Relaxed structures from a DFT study of Al at the coincidence interface of Ru(0001) with N-terminated WC-type TaN(0001)

They can include metastable forms and reference structures, such as a clean host or a free molecule. Learned potentials proposed many of the starting structures, and made any amorphous part.

A periodic cell (AlN52Ru95Ta39), relaxed in r2SCAN with the first 42 atoms held:
187
Lattice="10.8172 0 0 -5.4086 9.368 0 -5.4086 3.1227 22.3276" pbc="T T T"
Ta 5.382 3.135 19.034
Ta -2.513 3.827 19.01
Ta 0.411 4.533 19.034
Ta 3.305 5.283 19.022
Ta -4.585 6.02 19.01
Ta -1.65 6.718 19.01
Ta 1.244 7.453 19.029
Ta -6.669 8.159 19.029
Ta -3.723 8.896 19.034
Ta -0.824 9.621 19.022
Ta -8.732 10.321 19.029
Ta -5.82 11.028 19.022
Ta -2.916 11.767 19.061
N -2.916 5.522 20.111
N -0.888 3.342 20.158
N -5.817 4.856 20.158
N -0.02 6.228 20.165
N -4.975 7.676 20.165
N -2.042 8.367 20.158
N -9.161 12.029 20.165
N 2.049 4.13 20.273
N 2.893 6.957 20.268
N 0.831 9.142 20.268
N -7.063 9.834 20.268
N -4.194 10.517 20.273
N -1.194 11.285 20.273
Ru 2.553 5.537 21.945
Ru -0.228 10.146 21.945
Ru -5.663 10.25 21.945
Ru 3.923 3.107 22.012
Ru 1.165 3.283 22.012
Ru -6.988 7.843 22.005
Ru 1.131 7.888 22.005
Ru -8.298 10.202 22.005
Ru -3.017 10.175 22.012
Ru -4.207 3.129 22.051
Ru -1.509 3.239 22.06
Ru -5.596 5.445 22.06
Ru -2.916 5.522 22.095
Ru -0.198 5.599 22.051
Ru -4.342 7.836 22.051
Ru -1.642 7.881 22.06
Ru -2.911 5.523 1.739
Ru -0.216 0.829 1.787
Ru 2.489 0.837 1.809
Ru 5.213 0.836 1.788
Ru 7.919 0.832 1.754
Ru -1.554 3.18 1.756
Ru 1.145 3.185 1.801
Ru 3.852 3.172 1.8
Ru 6.575 3.168 1.762
Ru -0.211 5.546 1.761
Ru 2.494 5.532 1.79
Ru 5.203 5.517 1.754
Ru -4.283 7.848 1.758
Ru -1.563 7.865 1.753
Ru 1.143 7.877 1.752
Ru 3.837 7.854 1.752
Ru -0.194 2.391 3.918
Ru 2.503 2.394 3.93
Ru 5.202 2.397 3.92
Ru 7.92 2.392 3.886
Ru -1.55 4.739 3.87
Ru 1.149 4.739 3.905
Ru 3.849 4.732 3.902
Ru 6.558 4.734 3.869
Ru -2.911 7.087 3.881
Ru -0.204 7.09 3.885
Ru 2.494 7.083 3.904
Ru 5.195 7.074 3.882
Ru -4.257 9.419 3.911
Ru -1.558 9.432 3.908
Ru 1.156 9.428 3.905
Ru 3.857 9.416 3.907
Ru -1.546 3.177 6.047
Ru 6.569 3.176 6.046
Ru -2.903 5.522 6.025
Ru -0.201 5.526 6.041
Ru 5.214 5.517 6.04
Ru -4.26 7.851 6.045
Ru -1.55 7.859 6.042
Ru 1.156 7.866 6.045
Ru 3.855 7.859 6.046
Ru 1.145 3.185 6.063
Ru 3.863 3.177 6.065
Ru 2.504 5.527 6.061
Ru -5.61 10.2 6.059
Ru -2.907 10.198 6.098
Ru -0.184 10.203 6.055
Ru 2.51 10.199 6.051
Ru -1.548 4.741 8.14
Ru 6.57 4.736 8.14
Ru -2.901 7.08 8.142
Ru -0.183 2.384 8.189
Ru 2.511 2.383 8.188
Ru 5.218 2.382 8.192
Ru 7.923 2.388 8.156
Ru 3.856 4.743 8.183
Ru 1.167 4.752 8.194
Ru -0.183 7.084 8.156
Ru 2.508 7.082 8.201
Ru 5.205 7.076 8.162
Ru -4.251 9.424 8.212
Ru -1.545 9.437 8.179
Ru 1.166 9.417 8.196
Ru 3.867 9.419 8.198
Ru 3.913 3.091 10.244
Ru 6.647 3.127 10.215
Ru -1.462 3.236 10.221
Ru 5.225 5.415 10.22
Ru -2.905 5.523 10.187
Ru -0.205 5.607 10.213
Ru -4.334 7.768 10.235
Ru -1.638 7.885 10.225
Ru 1.193 3.262 10.25
Ru 2.546 5.473 10.338
Ru 3.876 7.809 10.286
Ru 1.098 7.886 10.287
Ru -0.179 10.194 10.321
Ru 2.575 10.23 10.272
Ru -5.619 10.262 10.333
Al -2.945 10.194 10.413
N 4.127 1.919 12.011
N 2.036 4.113 12.022
N 2.893 6.949 11.972
N 0.802 9.137 11.989
N -7.08 9.849 11.994
N -4.141 10.523 11.973
N 7.011 2.675 12.119
N -0.891 3.353 12.127
N 4.996 4.854 12.123
N -0.024 6.198 12.112
N -4.966 7.7 12.12
N -2.096 8.409 12.106
N -2.924 5.53 12.16
Ta 2.48 2.415 13.241
Ta 3.299 5.289 13.25
Ta 1.235 7.453 13.235
Ta -6.681 8.168 13.238
Ta 2.068 10.321 13.236
Ta -5.814 11.026 13.243
Ta 5.359 3.128 13.258
Ta -2.525 3.831 13.256
Ta 0.403 4.541 13.267
Ta -4.593 6.023 13.267
Ta -1.66 6.734 13.255
Ta -3.753 8.893 13.282
Ta -0.835 9.616 13.252
N -3.764 2.638 14.737
N -0.844 3.341 14.741
N 2.064 4.08 14.732
N 4.966 4.81 14.743
N -0.006 6.246 14.738
N 2.894 6.968 14.71
N -5.009 7.689 14.745
N -2.076 8.416 14.745
N 0.828 9.131 14.713
N -7.081 9.843 14.709
N -4.167 10.57 14.727
N -1.267 11.297 14.73
N -2.92 5.525 14.753
Ta 2.486 2.403 16.146
Ta 5.392 3.124 16.142
Ta -2.507 3.837 16.136
Ta 0.406 4.557 16.143
Ta 3.312 5.284 16.139
Ta -4.59 6.006 16.14
Ta -1.668 6.727 16.137
Ta 1.239 7.447 16.134
Ta -6.668 8.166 16.136
Ta -3.75 8.889 16.146
Ta -0.838 9.612 16.138
Ta 2.072 10.328 16.134
Ta -5.832 11.043 16.137
N -3.755 2.635 17.538
N -0.837 3.342 17.535
N 4.967 4.809 17.536
N -2.919 5.523 17.52
N -0.002 6.245 17.538
N -5.004 7.689 17.54
N -2.072 8.417 17.536
N 2.066 4.072 17.561
N 2.895 6.965 17.555
N 0.831 9.134 17.554
N -7.076 9.838 17.555
N -4.157 10.567 17.561
N -1.26 11.297 17.56

A periodic cell (AlN52Ru95Ta39), relaxed in r2SCAN with the first 42 atoms held:
187
Lattice="10.8172 0 0 -5.4086 9.368 0 -5.4086 3.1227 22.3276" pbc="T T T"
Ta 5.382 3.135 19.034
Ta -2.513 3.827 19.01
Ta 0.411 4.533 19.034
Ta 3.305 5.283 19.022
Ta -4.585 6.02 19.01
Ta -1.65 6.718 19.01
Ta 1.244 7.453 19.029
Ta -6.669 8.159 19.029
Ta -3.723 8.896 19.034
Ta -0.824 9.621 19.022
Ta -8.732 10.321 19.029
Ta -5.82 11.028 19.022
Ta -2.916 11.767 19.061
N -2.916 5.522 20.111
N -0.888 3.342 20.158
N -5.817 4.856 20.158
N -0.02 6.228 20.165
N -4.975 7.676 20.165
N -2.042 8.367 20.158
N -9.161 12.029 20.165
N 2.049 4.13 20.273
N 2.893 6.957 20.268
N 0.831 9.142 20.268
N -7.063 9.834 20.268
N -4.194 10.517 20.273
N -1.194 11.285 20.273
Ru 2.553 5.537 21.945
Ru -0.228 10.146 21.945
Ru -5.663 10.25 21.945
Ru 3.923 3.107 22.012
Ru 1.165 3.283 22.012
Ru -6.988 7.843 22.005
Ru 1.131 7.888 22.005
Ru -8.298 10.202 22.005
Ru -3.017 10.175 22.012
Ru -4.207 3.129 22.051
Ru -1.509 3.239 22.06
Ru -5.596 5.445 22.06
Ru -2.916 5.522 22.095
Ru -0.198 5.599 22.051
Ru -4.342 7.836 22.051
Ru -1.642 7.881 22.06
Ru -2.919 5.523 1.735
Ru -0.224 0.832 1.789
Ru 2.482 0.84 1.802
Ru 5.204 0.836 1.788
Ru 7.91 0.832 1.765
Ru -1.563 3.181 1.752
Ru 1.14 3.187 1.803
Ru 3.846 3.175 1.803
Ru 6.568 3.169 1.76
Ru -0.217 5.547 1.761
Ru 2.487 5.535 1.792
Ru 5.193 5.518 1.754
Ru -4.291 7.849 1.757
Ru -1.57 7.866 1.752
Ru 1.136 7.879 1.751
Ru 3.829 7.855 1.751
Ru -0.214 2.398 3.913
Ru 2.484 2.401 3.931
Ru 5.191 2.4 3.917
Ru 7.904 2.394 3.888
Ru -1.567 4.745 3.868
Ru 1.132 4.742 3.909
Ru 3.83 4.736 3.908
Ru 6.539 4.737 3.865
Ru -2.928 7.088 3.866
Ru -0.219 7.093 3.883
Ru 2.478 7.089 3.921
Ru 5.181 7.076 3.88
Ru -4.275 9.427 3.903
Ru -1.576 9.434 3.902
Ru 1.137 9.433 3.91
Ru 3.839 9.419 3.911
Ru -1.573 3.185 6.038
Ru 6.54 3.181 6.042
Ru -2.93 5.525 6.02
Ru -0.226 5.534 6.041
Ru 5.185 5.522 6.039
Ru -4.29 7.86 6.038
Ru -1.58 7.866 6.037
Ru 3.827 7.861 6.046
Ru 1.121 3.189 6.074
Ru 3.84 3.179 6.073
Ru 2.478 5.535 6.071
Ru 1.128 7.869 6.051
Ru -5.639 10.206 6.057
Ru -2.936 10.202 6.064
Ru -0.228 10.209 6.053
Ru 2.482 10.204 6.069
Ru 6.533 4.74 8.139
Ru -1.585 4.755 8.132
Ru -2.94 7.083 8.137
Ru -0.239 2.393 8.192
Ru 2.473 2.4 8.195
Ru 5.2 2.382 8.204
Ru 7.886 2.386 8.156
Ru 3.823 4.745 8.188
Ru 1.13 4.756 8.193
Ru -0.221 7.091 8.163
Ru 2.472 7.098 8.213
Ru 5.172 7.082 8.157
Ru -4.306 9.43 8.192
Ru -1.583 9.428 8.179
Ru 1.131 9.422 8.177
Ru 3.818 9.434 8.186
Ru 3.856 3.108 10.222
Ru 1.164 3.248 10.231
Ru -1.486 3.288 10.232
Ru 5.193 5.425 10.219
Ru -2.932 5.519 10.183
Ru -0.234 5.604 10.217
Ru -4.357 7.822 10.217
Ru -1.671 7.9 10.217
Ru -3.037 10.215 10.231
Ru 6.595 3.122 10.255
Ru 2.511 5.484 10.336
Ru 3.843 7.782 10.306
Ru 1.076 7.876 10.303
Ru -5.627 10.264 10.331
Ru -0.342 10.202 10.356
Al 2.486 10.173 10.403
N 4.212 1.917 12.018
N 2.067 4.106 12.016
N 2.926 6.946 11.99
N 0.882 9.176 11.956
N -7.095 9.86 11.959
N -4.155 10.532 12.022
N 7.073 2.589 12.111
N -0.864 3.354 12.119
N 5.02 4.851 12.126
N 0 6.198 12.106
N -4.944 7.693 12.113
N -2.036 8.369 12.124
N -2.897 5.522 12.157
Ta 2.509 2.399 13.222
Ta 3.322 5.283 13.249
Ta 1.259 7.453 13.237
Ta -6.654 8.171 13.238
Ta -0.803 9.61 13.25
Ta 5.405 3.131 13.256
Ta -2.509 3.822 13.255
Ta 0.43 4.536 13.26
Ta -4.566 6.014 13.265
Ta -1.632 6.721 13.263
Ta -3.721 8.9 13.259
Ta 2.093 10.315 13.288
Ta -5.815 11.029 13.255
N -3.745 2.638 14.748
N -0.825 3.339 14.739
N 2.083 4.071 14.727
N 4.985 4.808 14.745
N 0.014 6.24 14.737
N 2.912 6.963 14.708
N -4.99 7.691 14.739
N -2.059 8.413 14.744
N 0.839 9.121 14.722
N -7.058 9.836 14.718
N -4.145 10.566 14.726
N -1.245 11.294 14.721
N -2.907 5.518 14.755
Ta 2.5 2.398 16.141
Ta 5.406 3.122 16.143
Ta -2.494 3.835 16.138
Ta 0.421 4.552 16.141
Ta 3.326 5.28 16.137
Ta -4.577 6.005 16.139
Ta -1.656 6.723 16.138
Ta 1.252 7.442 16.136
Ta -6.654 8.162 16.136
Ta -3.735 8.888 16.142
Ta -0.827 9.609 16.139
Ta 2.084 10.324 16.145
Ta -5.817 11.04 16.139
N -3.747 2.635 17.54
N -0.828 3.341 17.536
N 4.975 4.807 17.535
N -2.911 5.521 17.521
N 0.007 6.241 17.538
N -4.995 7.688 17.539
N -2.065 8.415 17.536
N 2.075 4.07 17.559
N 2.903 6.963 17.556
N 0.838 9.13 17.558
N -7.067 9.835 17.557
N -4.148 10.565 17.56
N -1.253 11.296 17.56

A periodic cell (AlN52Ru95Ta39), relaxed in r2SCAN with the first 42 atoms held:
187
Lattice="10.8172 0 0 -5.4086 9.368 0 -5.4086 3.1227 22.3276" pbc="T T T"
Ta 5.382 3.135 19.034
Ta -2.513 3.827 19.01
Ta 0.411 4.533 19.034
Ta 3.305 5.283 19.022
Ta -4.585 6.02 19.01
Ta -1.65 6.718 19.01
Ta 1.244 7.453 19.029
Ta -6.669 8.159 19.029
Ta -3.723 8.896 19.034
Ta -0.824 9.621 19.022
Ta -8.732 10.321 19.029
Ta -5.82 11.028 19.022
Ta -2.916 11.767 19.061
N -2.916 5.522 20.111
N -0.888 3.342 20.158
N -5.817 4.856 20.158
N -0.02 6.228 20.165
N -4.975 7.676 20.165
N -2.042 8.367 20.158
N -9.161 12.029 20.165
N 2.049 4.13 20.273
N 2.893 6.957 20.268
N 0.831 9.142 20.268
N -7.063 9.834 20.268
N -4.194 10.517 20.273
N -1.194 11.285 20.273
Ru 2.553 5.537 21.945
Ru -0.228 10.146 21.945
Ru -5.663 10.25 21.945
Ru 3.923 3.107 22.012
Ru 1.165 3.283 22.012
Ru -6.988 7.843 22.005
Ru 1.131 7.888 22.005
Ru -8.298 10.202 22.005
Ru -3.017 10.175 22.012
Ru -4.207 3.129 22.051
Ru -1.509 3.239 22.06
Ru -5.596 5.445 22.06
Ru -2.916 5.522 22.095
Ru -0.198 5.599 22.051
Ru -4.342 7.836 22.051
Ru -1.642 7.881 22.06
Ru -2.916 5.521 1.735
Ru -0.221 0.83 1.788
Ru 2.484 0.837 1.8
Ru 5.209 0.833 1.788
Ru 7.912 0.832 1.751
Ru -1.563 3.183 1.752
Ru 1.142 3.187 1.801
Ru 3.846 3.175 1.799
Ru 6.57 3.168 1.77
Ru -0.217 5.546 1.762
Ru 2.49 5.532 1.792
Ru 5.195 5.516 1.752
Ru -4.29 7.848 1.758
Ru -1.568 7.865 1.754
Ru 1.137 7.88 1.755
Ru 3.832 7.854 1.753
Ru -0.207 2.394 3.901
Ru 2.486 2.397 3.928
Ru 5.193 2.4 3.908
Ru 7.908 2.393 3.892
Ru -1.565 4.74 3.88
Ru 1.137 4.739 3.907
Ru 3.836 4.732 3.917
Ru 6.545 4.734 3.872
Ru -2.923 7.085 3.868
Ru -0.216 7.093 3.888
Ru 2.481 7.084 3.911
Ru 5.182 7.077 3.884
Ru -4.273 9.424 3.904
Ru -1.57 9.431 3.901
Ru 1.142 9.433 3.922
Ru 3.845 9.416 3.904
Ru -1.568 3.183 6.036
Ru -2.918 5.524 6.014
Ru -0.222 5.526 6.046
Ru 5.187 5.522 6.036
Ru -4.282 7.857 6.041
Ru -1.572 7.862 6.037
Ru 3.83 7.864 6.049
Ru 2.486 10.198 6.05
Ru 1.13 3.187 6.068
Ru 3.84 3.179 6.061
Ru 6.55 3.175 6.065
Ru 2.487 5.527 6.069
Ru 1.133 7.869 6.056
Ru -5.638 10.201 6.06
Ru -2.931 10.198 6.068
Ru -0.212 10.198 6.056
Ru -1.576 4.742 8.142
Ru 6.546 4.73 8.125
Ru -2.928 7.082 8.129
Ru -0.221 2.388 8.184
Ru 2.477 2.392 8.19
Ru 5.2 2.384 8.173
Ru 7.891 2.386 8.17
Ru 3.838 4.739 8.194
Ru 1.14 4.755 8.193
Ru -0.217 7.085 8.161
Ru 2.48 7.079 8.199
Ru 5.178 7.084 8.151
Ru -4.299 9.419 8.193
Ru -1.568 9.425 8.18
Ru 1.129 9.433 8.204
Ru 3.825 9.422 8.206
Ru 3.846 3.102 10.228
Ru 1.171 3.24 10.214
Ru -1.449 3.251 10.233
Ru 5.207 5.424 10.241
Ru -2.912 5.539 10.188
Ru -0.229 5.603 10.228
Ru -4.354 7.799 10.215
Ru -1.669 7.898 10.215
Ru -3.015 10.205 10.232
Al 6.616 3.157 10.312
Ru 3.836 7.793 10.269
Ru 1.074 7.887 10.277
Ru 2.51 10.201 10.323
Ru -5.633 10.255 10.342
Ru 2.535 5.456 10.357
Ru -0.304 10.159 10.366
N 4.23 1.937 12.014
N 2.061 4.118 12.021
N 2.909 6.95 11.982
N 0.839 9.155 11.963
N -7.053 9.864 11.992
N -4.165 10.535 12.017
N 7.024 2.679 12.085
N -0.882 3.36 12.133
N 5.018 4.818 12.131
N -0.005 6.195 12.116
N -4.941 7.705 12.114
N -2.046 8.36 12.126
N -2.906 5.51 12.159
Ta 2.509 2.4 13.214
Ta 1.255 7.457 13.233
Ta -6.662 8.169 13.231
Ta -0.818 9.621 13.248
Ta 2.086 10.335 13.244
Ta 5.395 3.129 13.297
Ta -2.513 3.823 13.271
Ta 0.426 4.539 13.267
Ta 3.318 5.287 13.254
Ta -4.581 6.024 13.254
Ta -1.642 6.717 13.262
Ta -3.722 8.903 13.263
Ta -5.815 11.04 13.254
N -3.746 2.632 14.742
N -0.827 3.342 14.749
N 2.081 4.074 14.728
N 0.011 6.244 14.739
N 2.907 6.97 14.709
N -4.993 7.694 14.738
N -2.064 8.413 14.745
N 0.839 9.132 14.708
N -7.07 9.841 14.712
N -4.147 10.569 14.727
N -1.255 11.292 14.733
N 4.978 4.815 14.751
N -2.911 5.523 14.755
Ta 2.497 2.4 16.142
Ta 5.401 3.123 16.149
Ta -2.495 3.836 16.14
Ta 0.418 4.555 16.143
Ta 3.322 5.284 16.139
Ta -4.58 6.009 16.137
Ta -1.658 6.725 16.139
Ta 1.249 7.446 16.133
Ta -6.658 8.166 16.133
Ta -3.738 8.89 16.142
Ta -0.83 9.611 16.138
Ta 2.081 10.325 16.137
Ta -5.821 11.042 16.139
N -3.748 2.634 17.541
N -0.83 3.341 17.537
N 4.974 4.81 17.537
N -2.914 5.523 17.521
N 0.005 6.244 17.539
N -4.997 7.689 17.538
N -2.067 8.416 17.536
N 2.073 4.071 17.56
N 2.901 6.965 17.555
N 0.837 9.133 17.555
N -7.07 9.837 17.556
N -4.15 10.566 17.561
N -1.256 11.296 17.561

A periodic cell (AlN52Ru95Ta39), relaxed in r2SCAN with the first 42 atoms held:
187
Lattice="10.8172 0 0 -5.4086 9.368 0 -5.4086 3.1227 22.3276" pbc="T T T"
Ta 5.382 3.135 19.034
Ta -2.513 3.827 19.01
Ta 0.411 4.533 19.034
Ta 3.305 5.283 19.022
Ta -4.585 6.02 19.01
Ta -1.65 6.718 19.01
Ta 1.244 7.453 19.029
Ta -6.669 8.159 19.029
Ta -3.723 8.896 19.034
Ta -0.824 9.621 19.022
Ta -8.732 10.321 19.029
Ta -5.82 11.028 19.022
Ta -2.916 11.767 19.061
N -2.916 5.522 20.111
N -0.888 3.342 20.158
N -5.817 4.856 20.158
N -0.02 6.228 20.165
N -4.975 7.676 20.165
N -2.042 8.367 20.158
N -9.161 12.029 20.165
N 2.049 4.13 20.273
N 2.893 6.957 20.268
N 0.831 9.142 20.268
N -7.063 9.834 20.268
N -4.194 10.517 20.273
N -1.194 11.285 20.273
Ru 2.553 5.537 21.945
Ru -0.228 10.146 21.945
Ru -5.663 10.25 21.945
Ru 3.923 3.107 22.012
Ru 1.165 3.283 22.012
Ru -6.988 7.843 22.005
Ru 1.131 7.888 22.005
Ru -8.298 10.202 22.005
Ru -3.017 10.175 22.012
Ru -4.207 3.129 22.051
Ru -1.509 3.239 22.06
Ru -5.596 5.445 22.06
Ru -2.916 5.522 22.095
Ru -0.198 5.599 22.051
Ru -4.342 7.836 22.051
Ru -1.642 7.881 22.06
Ru -2.916 5.525 1.735
Ru 3.833 7.854 1.749
Ru -0.219 0.831 1.788
Ru 2.487 0.839 1.802
Ru 5.209 0.837 1.792
Ru 7.915 0.834 1.753
Ru -1.559 3.183 1.752
Ru 1.145 3.188 1.8
Ru 3.85 3.175 1.8
Ru 6.572 3.172 1.758
Ru 2.491 5.536 1.788
Ru 5.198 5.519 1.764
Ru -0.214 5.55 1.761
Ru -4.286 7.849 1.758
Ru -1.567 7.867 1.755
Ru 1.141 7.879 1.755
Ru -0.202 2.399 3.9
Ru 2.493 2.401 3.928
Ru 5.198 2.404 3.918
Ru 7.912 2.397 3.885
Ru -1.557 4.747 3.865
Ru 1.14 4.744 3.902
Ru 3.84 4.74 3.908
Ru 6.551 4.74 3.872
Ru -2.919 7.087 3.882
Ru -0.21 7.098 3.889
Ru 2.488 7.086 3.921
Ru 5.188 7.08 3.892
Ru -4.265 9.428 3.904
Ru -1.563 9.436 3.906
Ru 1.147 9.435 3.909
Ru 3.85 9.421 3.902
Ru -1.561 3.19 6.04
Ru 6.556 3.181 6.038
Ru -2.911 5.528 6.021
Ru -0.213 5.538 6.041
Ru -4.266 7.866 6.035
Ru -1.565 7.868 6.05
Ru 3.841 7.872 6.044
Ru 2.497 10.206 6.045
Ru 1.14 3.194 6.065
Ru 3.855 3.179 6.063
Ru 2.492 5.538 6.06
Ru 5.2 5.527 6.063
Ru 1.146 7.875 6.056
Ru -5.625 10.209 6.059
Ru -2.917 10.206 6.066
Ru -0.203 10.214 6.068
Ru 6.548 4.745 8.139
Ru -1.555 4.754 8.136
Ru -0.21 2.402 8.185
Ru 2.494 2.408 8.192
Ru 5.203 2.405 8.206
Ru 7.908 2.398 8.151
Ru 1.148 4.766 8.185
Ru 3.845 4.759 8.173
Ru -2.925 7.086 8.151
Ru -0.202 7.1 8.164
Ru 2.499 7.092 8.202
Ru 5.184 7.088 8.159
Ru -4.279 9.439 8.179
Ru -1.551 9.434 8.189
Ru 1.146 9.437 8.198
Ru 3.851 9.431 8.186
Ru 6.657 3.11 10.229
Ru -1.499 3.252 10.224
Ru 1.195 3.27 10.222
Ru -2.898 5.535 10.196
Ru -0.206 5.618 10.218
Ru -4.315 7.851 10.232
Ru -1.655 7.9 10.227
Ru -2.993 10.213 10.212
Ru 3.842 3.079 10.267
Al 5.219 5.449 10.318
Ru 1.096 7.9 10.281
Ru 3.846 7.851 10.307
Ru -0.242 10.212 10.337
Ru 2.56 10.245 10.264
Ru -5.592 10.261 10.34
Ru 2.511 5.513 10.353
N 4.194 1.94 12.019
N 2.053 4.114 12.014
N 2.906 6.937 11.983
N 0.811 9.131 11.987
N -7.069 9.842 11.978
N -4.181 10.54 12.018
N 7.017 2.668 12.125
N -0.886 3.347 12.123
N 5.019 4.877 12.098
N -0.014 6.191 12.119
N -4.961 7.65 12.108
N -2.056 8.359 12.124
N -2.946 5.533 12.168
Ta 2.494 2.401 13.222
Ta 1.249 7.448 13.234
Ta -6.67 8.162 13.24
Ta -3.744 8.899 13.244
Ta -0.832 9.616 13.249
Ta 2.073 10.313 13.236
Ta 5.382 3.134 13.275
Ta -2.519 3.829 13.255
Ta 0.412 4.531 13.263
Ta 3.316 5.278 13.251
Ta -4.59 6.01 13.306
Ta -1.649 6.71 13.26
Ta -5.828 11.024 13.25
N -3.758 2.632 14.742
N -0.839 3.339 14.745
N 2.071 4.068 14.727
N 4.971 4.805 14.75
N 0.003 6.236 14.74
N 2.901 6.961 14.711
N -5.004 7.696 14.742
N -2.073 8.414 14.741
N 0.832 9.127 14.711
N -7.078 9.837 14.71
N -4.159 10.561 14.725
N -1.259 11.292 14.728
N -2.912 5.517 14.764
Ta 2.49 2.397 16.142
Ta 5.396 3.119 16.146
Ta -2.502 3.832 16.139
Ta 0.412 4.552 16.142
Ta 3.316 5.279 16.139
Ta -4.585 6.006 16.146
Ta -1.664 6.723 16.139
Ta 1.243 7.442 16.134
Ta -6.665 8.163 16.136
Ta -3.745 8.888 16.14
Ta -0.835 9.609 16.137
Ta 2.074 10.323 16.134
Ta -5.828 11.039 16.138
N -3.752 2.632 17.539
N -0.834 3.339 17.536
N 4.969 4.806 17.538
N -2.915 5.52 17.523
N 0.002 6.242 17.538
N -5.001 7.69 17.54
N -2.071 8.416 17.535
N 2.069 4.069 17.56
N 2.897 6.963 17.555
N 0.833 9.131 17.555
N -7.074 9.835 17.555
N -4.154 10.564 17.559
N -1.259 11.295 17.56
